| Compound | Case | Functional | Result |
|---|---|---|---|
| the intermediate in the aqueous oxidation of the Si-H bond of SiH2(GeH3)-H (a cluster model of SiGe) by H2O2 with NH3 | 3 further explicit waters, etchant at 1 mol/L, its parts already together, multistep oxidation; at this point: adduct | B3LYP-D4/C-PCM | Si–H distance to the leaving group 1.492 Å; Si–O bond distance (new bond) 2.000 Å; angle subtended at the central atom by the added group and the leaving group 88 deg |
| second transition state in the aqueous cleavage of the Si-H bond of Si(CH3)3-H (a cluster model of hydrogen-rich SiC or SiCO) by water | 3 further explicit waters, in pure water, direct path with no adduct; at this point: H transfer | B3LYP-D4/C-PCM | Si–H distance to the leaving group 3.712 Å; magnitude of the unstable-mode frequency 1274 cm-1 |
| intermediate in the aqueous cleavage of the Si-H bond of SiH3-H by F⁻ with NH4⁺ | 3 further explicit waters, etchant at 1 mol/L, its parts already together, associative path; at this point: adduct | B3LYP-D4/C-PCM | Si–H distance to the leaving group 1.574 Å; Si–F bond distance (new bond) 1.884 Å; angle subtended at the central atom by the added group and the leaving group 179 deg |
| first transition state in the aqueous cleavage of the Si-H bond of Si(OH)-H on an edge of a ten-atom cage cut from silicon and capped with H, as on a (100) face (a cluster model of silicon) by HF with H3O⁺ | 3 further explicit waters, etchant at 1 mol/L, its parts already together, associative path; at this point: Si-F forms and H transfer | B3LYP-D4/C-PCM | Si–H distance to the leaving group 1.475 Å; magnitude of the unstable-mode frequency 174 cm-1; internuclear distance of the nascent Si–F bond 2.291 Å; entering group–reaction centre–leaving group angle 78 deg |
| second transition state in the aqueous oxidation of the Si-H bond of Si(SiH3)(SnH3)(OH)-H (a cluster model of SiGeSn) by peracetic acid | 3 further explicit waters, etchant at 1 mol/L, multistep oxidation; at this point: 2 H transfers | B3LYP-D4/C-PCM | Si–H distance to the leaving group 1.489 Å; magnitude of the unstable-mode frequency 525 cm-1 |
| first transition state in the aqueous cleavage of the Si-H bond of Si-H on the dimer of a nine-atom cage cut from Si(100) and capped with H (a cluster model of silicon) by water (helped by NH3) | 3 further explicit waters, etchant at 1 mol/L, associative path; at this point: Si-O forms and H transfer | B3LYP-D4/C-PCM | Si–H distance to the leaving group 1.484 Å; magnitude of the unstable-mode frequency 133 cm-1; internuclear distance of the nascent Si–O bond 2.258 Å; entering group–reaction centre–leaving group angle 79 deg |
| encounter complex of CoCl<sub>2</sub> and SiH<sub>2</sub>Cl<sub>2</sub> en route to the oxidative-addition product CoH(SiHCl<sub>2</sub>)Cl<sub>2</sub> in the gas phase | quartet PES | ωB97X-D3(BJ) | d(Si–H) for the bond broken by the reaction 1.47 Å; Si-H MBO (bond broken on reaction) 0.95; cobalt–silicon distance for the bond that the reaction forms 3.54 Å; Co-Si Mayer bond order (bond formed by the reaction) 0.00; cobalt–hydrogen distance for the bond that the reaction forms 3.76 Å; Co-H Mayer bond order (bond formed by the reaction) 0.00 |
| SiHCl<sub>3</sub> + In(CH<sub>3</sub>)<sub>3</sub> → SiCl<sub>3</sub>CH<sub>3</sub> + InH(CH<sub>3</sub>)<sub>2</sub> ligand-exchange transition state in the gas phase | S = 0 pathway | ωB97X-D3(BJ) | interatomic distance R(Si-H) of the cleaving bond 1.52 Å; Mayer bond index of the breaking Si···H bond 0.73; interatomic distance R(In-C) of the cleaving bond 2.29 Å; Mayer bond index of the breaking In···C bond 0.57; distance between the Si and C atoms of the bond being made 2.37 Å; forming-bond Si-C Mayer BO 0.54 |
| first intermediate in the aqueous cleavage of the Si-H bond of SiH(NH2)2-H (a cluster model of hydrogen-rich nitride or polysilazane) by water | 3 further explicit waters, in pure water, associative path; at this point: adduct | B3LYP-D4/C-PCM | Si–H distance to the leaving group 1.482 Å; Si–O bond distance (new bond) 1.871 Å; angle subtended at the central atom by the added group and the leaving group 90 deg |
| reactant complex of the gas-phase reaction MoH2Cp2 + Si(OCH3)(OSiH3)3 → MoH(CH3O)Cp2 + SiH(OSiH3)3 | singlet; second reactant: a molecular model of a methoxy group; surface modeled: silica | ωB97X-D3(BJ) | silicon–hydrogen distance for the bond that the reaction forms 3.12 Å; Si-H Mayer bond order (bond formed by the reaction) 0.00 |
| ligand-exchange pathway from SiHBr<sub>3</sub> + SiH<sub>4</sub> to SiH<sub>2</sub>Br<sub>2</sub> + SiH<sub>3</sub>Br in the gas phase | - | ωB97X-D3(BJ) | length of the new silicon–hydrogen bond in the first reaction product 1.47 Å; Mayer bond order (MBO) of the newly formed Si–H bond in the first product 0.95; Hirshfeld charge of Si in the first product 0.30 e; Si-Br bond length in the second product (bond formed by the reaction) 2.21 Å; Mayer bond order of the new Si-Br bond in the second product 1.13; Hirshfeld charge at the Si center of the second product 0.31 e |
| abstraction SiH(CH<sub>3</sub>)<sub>3</sub>(g) + CH<sub>3</sub>(g) → Si(CH<sub>3</sub>)<sub>3</sub>(g) + CH<sub>4</sub>(g) | - | ωB97X-D3(BJ) | length of the reacting Si–H bond in the first reactant 1.49 Å; Mayer bond order of the reacting Si-H bond in the first reactant 0.94; atomic charge of Si in the first reactant from Hirshfeld population analysis 0.36 e |
| transition state of the gas-phase protolysis SiH3N(CH3)2 + CH3C(O)OH → SiH2(N(CH3)2)(OC(CH3)(O)) + H2 | S = 0 pathway | ωB97X-D3(BJ) | interatomic distance R(Si-H) of the cleaving bond 1.68 Å; Mayer bond index of the breaking Si···H bond 0.51; interatomic distance R(H-O) of the cleaving bond 1.15 Å; Mayer bond index of the breaking H···O bond 0.55; distance between the Si and O atoms of the bond being made 1.88 Å; forming-bond Si-O Mayer BO 0.66 |
| the transition state of the gas-phase ligand exchange SiHCl3 + Ga(CH3)3 → SiCl3CH3 + GaH(CH3)2 | singlet path | ωB97X-D3(BJ) | interatomic distance R(Si-H) of the cleaving bond 1.64 Å; Mayer bond index of the breaking Si···H bond 0.50; interatomic distance R(Ga-C) of the cleaving bond 2.36 Å; Mayer bond index of the breaking Ga···C bond 0.26; distance between the Si and C atoms of the bond being made 1.99 Å; forming-bond Si-C Mayer BO 0.92 |
| second transition state in the aqueous oxidation of the Si-H bond of Si-H at a corner of a ten-atom cage cut from silicon and capped with H, as on a (111) face (a cluster model of silicon) by H2O2 with F⁻ | 3 further explicit waters, etchant at 1 mol/L, its parts already together, multistep oxidation; at this point: H-O forms, Si-H breaks, O-O breaks and H transfer | B3LYP-D4/C-PCM | Si–H distance to the leaving group 1.566 Å; magnitude of the unstable-mode frequency 683 cm-1 |
| intermediate in the aqueous oxidation of the Si-H bond of Si(SiH3)3-H (a cluster model of silicon) by HO2⁻ | 4 further explicit waters, etchant at 1 mol/L, multistep oxidation; at this point: adduct | B3LYP-D4/C-PCM | Si–H distance to the leaving group 1.586 Å; Si–O bond distance (new bond) 1.953 Å; angle subtended at the central atom by the added group and the leaving group 175 deg |